Computed values

La₆Ir₃O (Cmc2₁, no. 36) / DFT (r2SCAN) / nearest-neighbour La–O distance: 2.39 Å / nearest-neighbour La–Ir distance: 2.83 Å
Fr₂Au₂S₃ (C2/c, no. 15) / r2SCAN+rVV10 / nearest-neighbour S–S distance: 2.14 Å / nearest-neighbour Au–S distance: 2.30 Å / nearest-neighbour Fr–S distance: 3.55 Å
ordered Y₄Sn₂.₅Ge₀.₅ (I-4, no. 82) / DFT (r2SCAN) / nearest-neighbour Y–Ge distance: 2.96 Å / nearest-neighbour Y–Sn distance: 3.05 Å
Sr₁₁Sb₁₀ (I4/mmm, no. 139) / r2SCAN+rVV10 / nearest-neighbour Sb–Sb distance: 2.94 Å / nearest-neighbour Sr–Sb distance: 3.12 Å
LiAlB₁₄ (Imma, no. 74) / DFT (r2SCAN) / nearest-neighbour B–B distance: 1.72 Å / nearest-neighbour Al–B distance: 2.08 Å / nearest-neighbour Li–B distance: 2.42 Å
Sc2Hf6Zr (C2/m) / DFT (r2SCAN) / nearest-neighbour Hf–Hf distance: 3.11 Å / nearest-neighbour Sc–Hf distance: 3.14 Å / nearest-neighbour Hf–Zr distance: 3.16 Å
MgV2O2F6 (P1) / r2SCAN+U / nearest-neighbour V–O distance: 1.64 Å / nearest-neighbour V–F distance: 1.89 Å / nearest-neighbour Mg–F distance: 1.90 Å
EuRh₃Ge₇ (R-3c, no. 167) / DFT (r2SCAN) / nearest-neighbour Rh–Ge distance: 2.50 Å / nearest-neighbour Eu–Rh distance: 3.21 Å